First-principles data

With HSE06@PBE, we obtain for a freestanding sheet of In3Se2S in No. 8 (1 ML) a computed minimum direct band gap of 2.470 eV. When MgO (Fm-3m) is measured, the surface energy is 1.2 J/m² (single crystal, solid-vapour). With DFT-PBE, we obtain for the (110) face of magnesium monoxide (MgO) (7.4 Å slab) (remark: doubtful: it includes the strain energy of another functional's geometry) a γ_surf of 2.17 J m⁻². Calculations on neutral Ti on the Nb site in TiNbO4 in No. 113 (24-atom cell, chemical potentials of the pure elements) with DFT (r2SCAN) (remark: doubtful) yield a formation energy E_f of -1.72 eV. With DFT (LDA), we obtain for a sheet of Janus SnSSe in P3m1 (2 layers) an electron band mass of 0.33 m_0. Calculations on Ca2Y2CAs2 (11-20) in No. 187 (6.2 Å slab) with DFT (LDA) (remark: doubtful: it includes the strain energy of another functional's geometry) yield a γ_surf of 1.04 J m⁻². In experiments on Mo (Im-3m), the mean surface energy is 1.96 J/m² (at melting point). Calculations on the (001) face of molybdenum (Mo) (11.0 Å slab) with EAM (force field) yield a γ_surf of 2.47 J m⁻². With DFT-PBE, we obtain for a freestanding sheet of Sn2H (outermost H replaced by F) a work function Φ of 6.82 eV. With DFT (LDA), we obtain for neutral S on the Se site in a sheet of SnPbSSe (calculated in a cell of 36 atoms) (remark: doubtful) a VBM depth below vacuum of 4.83 eV. In the lab, SiC (F-43m) shows a = 4.359 Å (β (fcc)). Calculations on 3C-carborundum in No. 216 with DFT-PBE yield an a-axis lattice constant of 4.378 Å. Calculations on a Cd dopant on a Sb site (site 4 of 4) in ordered Ba0.5Ca0.5Sb2 in No. 6 (1-in-16 replacement) with PW91 (remark: doubtful: it includes the strain energy of another functional's geometry) yield a substitution energy E_sub of 0.18 eV. With DFT-PBEsol, we obtain for Bi7Si in No. 221 a maximum zone-centre phonon frequency ω_max of the modelled cell of 89.94 cm^-1. Calculations on WC-type molybdenum monophosphide (11-20) (4.8 Å slab) with DFT (LDA) yield an average DOS within approximately ±0.2 eV of the Fermi level of 0.419 states/eV per atom. Experiment gives CoNi (Fm-3m) an ordered moment of 1.8 μB (for Co, neutron diffraction). With DFT (LDA), we obtain for CoNi in No. 187 an average DOS within approximately ±0.2 eV of the Fermi level of 1.090 states/eV per atom, an average Fermi velocity of 2.975 10⁵ m/s, a DOS spin polarization near E_F of -70.71 % and a max. atomic spin moment m_s of 1.565 μ_B. With DFT-PBEsol, we obtain for CrCoCu (100) in No. 44 (5.0 Å slab) (remark: doubtful) a computed bandgap of 0.00 eV. With DFT-PBEsol, we obtain for AlInO3 (11-20) in No. 161 (5.2 Å slab) a computed minimum direct band gap of 1.635 eV. Calculations on InAl2Sb3 (010) in No. 44 (6.7 Å slab) with PBE+D3(BJ) (remark: doubtful: the gap is so narrow that the bands may be crossed or inverted) yield a computed bandgap of 0.03 eV.